Simulation summary

BaSnO3 (space group Pm-3m), cubic perovskite structure, in tension along [111], other stresses relaxed
functional: DFT (r2SCAN)
remark: past the first instability in r2SCAN
transverse strain (perpendicular to the load and to [1-10], at 12.5% tensile strain): -2.3 %
transverse strain (perpendicular to the load and to [1-10], at 15% tensile strain): -2.6 %
transverse strain (perpendicular to the load and to [1-10], at 17.5% tensile strain): -2.9 %
transverse strain (perpendicular to the load and to [1-10], at 20% tensile strain): -3.2 %
transverse strain (perpendicular to the load and to [1-10], at 22.5% tensile strain): -3.4 %
transverse strain (perpendicular to the load and to [1-10], at 25% tensile strain): -3.6 %

alpha-cristobalite SiO₂ (101) surface carrying 4.9 × 10¹⁴ single silanols/cm², band of the O-H stretch of hydrogen-bonded OH bonded to Hf and Si (one mode per cell) at the reacting site after the step O-Hf(C5H5)(OH)2* + H2O → O-Hf(OH)3* + CpH (earlier: HfCp(NMe2)3 binds at O-H and loses NMe2 as HNMe2, then H2O replaces the grafted group's NMe2 with OH, releasing HNMe2 (twice)), in-plane cell area of 1.6 nm²
functional: rev-vdW-DF2
remark: such values missed their lab check in r2SCAN+rVV10; the product may have lower forms
harmonic wavenumber: 3295 cm-1

clean GaAs(110) surface after uptake of 4.4 F atoms/nm², reaction F(g) → F(surface), surface area of 1.35 nm² per cell
functional: r²SCAN+rVV10
remark: this method missed its lab check on metals; a rebuilt layer, which a real surface needn't reach
mean reaction energy (from zero up to this coverage): -4.39 eV

amorphous In-Ga oxide (In:Ga = 3:1), Ga atom (bonded to 5 O at 1.88 to 1.99 Å), defect-free, quenched sample 8
functional: r²SCAN with semicore states
remark: such values missed their lab check; a learned potential made the glass; the sign means little, as η is near 1
quadrupole coupling C_Q of ⁷¹Ga: 14.9 MHz

bixbyite La₂O₃, Si in an interstitial position, Δμi = 0 for all elements, relative to the elemental phases
functional: r²SCAN with HSE06 band edges
remark: a lower state may be missing; an unsure finite-size correction; not checked against measurements
formation energy with Fermi level in mid gap: -1.85 eV
most stable charge with Fermi level in mid gap: 4 e

Al₂O₃/GaN(0001), Al atom (bonded to 4 O at 1.75 to 1.89 Å; 2.4 Å from the defect's centre; 2.2 Å into the amorphous Al2O3 from the interface at the Ga face (0001) of GaN) at an O vacancy with added H (charge +1; 0.7 Å into the amorphous Al2O3 from the interface at the Ga face (0001) of GaN) in a stack
functional: hybrid DFT (HSE06)
remark: one small model of the interface; the glass has partly ordered
intrinsic-atomic-orbital (IAO) charge of Al (ground state): 1.33 e

acidic W–O hydrolysis (cluster: WO₂(OH)-OWO₂OH, model for: WO₃, etchant: aq. H₃O⁺), 1 further explicit water, etchant at 1 mol/L, hydrolysis
functional: ωB97M-V/C-PCM//B3LYP-D4
remark: this method missed its lab check; the change with temperature is unreliable; rough, as its top isn't a saddle; the metal has fewer neighbors than in many solids, so may react far more easily than its film; the metal may hold too few waters; with so few waters the barrier may be far off; ωB97M-V's barriers on metals are below measured ones; forms with a further bridge, which can be much lower, were left out
log10 of the Eyring rate per bond in s⁻¹ (80 °C, 1 mol/L of etchant): 2.3
log10 of the Eyring rate per bond in s⁻¹ (160 °C, 1 mol/L of etchant): 3.5

Ti-site Pt in amorphous Ru₅₀Ti₅₀, averaged over sites
functional: PBEsol on r²SCAN geometries
remark: the same calculation in r2SCAN missed its lab check; a learned potential made the glass; only 1 site gave a value; sites were chosen for an easy hop of the host's atom
activation energy of the vacancy hop relative to Ti's own (barrier difference less binding): 0.16 eV